DFT results

HISS predicts that a (11$\bar{2}$0)-oriented CuNiMo surface [P$\bar{6}$m2, no. 187] (6.1-Å-thick slab) (remark: doubtful: it includes the strain energy of another functional's geometry) has a surface energy of 2.69 J/m². PET-OMat-S (machine-learned potential) gives a (001) slab of In$_2$Se (diindium selenide) [Cmcm, no. 63] (9.0-Å-thick slab) a surface energy of 0.15 J/m². r2SCAN+D3(BJ)-ATM gives a (010)-oriented AgBaF$_5$ surface [P$\bar{1}$, no. 2] (13.5-Å-thick slab) (remark: doubtful: it includes the strain energy of another functional's geometry) a surface energy of 0.53 J/m². GGA-PBEsol gives a (10$\bar{1}$0)-oriented WTaN surface [P31m, no. 157] (13.5-Å-thick slab) a surface energy of 2.81 J/m². SCAN+rVV10 predicts that a (100)-oriented Al$_2$GaAuLa surface [Imm2, no. 44] (4.3-Å-thick slab) (remark: doubtful: it includes the strain energy of another functional's geometry) has a surface energy of 1.43 J/m². LDA predicts that the (001) surface of Sr3MgIn [Cmcm] (11.5 Å film) (remark: doubtful: it includes the strain energy of another functional's geometry) has a surface energy of 0.68 J/m². r²SCAN gives the (110) surface of Mg3ZnAl [C2/m] (4.2 Å film) a surface energy of 0.75 J/m². r2SCAN+SOC predicts that a (110)-oriented ZnPdRhMg surface [F$\bar{4}$3m, no. 216] (4.3-Å-thick slab) has a surface energy of 1.52 J/m².